MgSnAs2 (R3m), (11-20) surface, 8.7 Å film / DFT-PBE / surface energy 0.5 J/m²